DFT results

N5Zr4 (I4/m); DFT (LDA) (remark: doubtful: it includes the strain energy of another functional's geometry); ΔEf: -1.94 eV per atom
D022 Al3Ta, Re atom occupying a Ta lattice site, 1 in 9; r²SCAN+SOC; DOS within ~0.4 eV of EF: 0.228 states/eV per atom